DFT results

With PBEsol, we obtain for HfTiNbN3 (I4mm) an electronic density of states near the Fermi level (within about 0.2 eV) of 0.363 states/eV per atom. With PBE, we obtain for FeCo3 (Pmm2) a mean atomic volume of 11.1 Å³/atom. With PET-OMat-S (machine-learned potential), we obtain for In4BP3Sb2 (R3m) a lowest optical-branch frequency at the BZ center (negative for an imaginary mode) of 23.68 cm-1. Calculations on rock-salt zirconium(III) nitride (Fm-3m) (biaxial ε_∥ = +3%, (001) plane) with PBEsol (remark: without LO-TO splitting) yield a maximum zone-center phonon frequency (no LO-TO splitting) of 520 cm-1. Calculations on LuAl3O6 (R3) with HSE06@PBE yield a theoretical E_gap of 7.18 eV. With rev-vdW-DF2, we obtain for Sn4SSe3 (Pm) a unit-cell parameter a of 4.446 angstrom, a lattice parameter b of 4.151 angstrom, a c of 11.58 angstrom, a theoretical density of 5.778 g/cc, an avg. NN distance r_NN of 2.741 angstrom and a conventional unit cell angle β of 90.06 °. Calculations on IrP4 (Immm) with PBE+D3(BJ) yield an electronic density of states near the Fermi level (within about 0.2 eV) of 0.276 states/eV per atom. With r2SCAN, we obtain for Mg2Zn3O5 (I-4m2) (remark: doubtful: it includes the strain energy of another functional's geometry) a formation enthalpy of -2.15 eV per atom.